Compound, Symmetry, Case, Method, Result
orthorhombic arsenic trioxide (As₂O₃), "Fdd2, orthorhombic", "atomically thin sheet, 3 layers", PBE+D3(BJ), energy of cleavage 0.2 J/m^2
CuPt-ordered InGaSb₂, "R3m, rhombohedral", "neutral Ga-on-Sb antisite (Ga(Sb)) (next to 1 Ga and 3 In), 28-atom cell", HSEsol, largest atomic spin magnetic moment 0.000 μB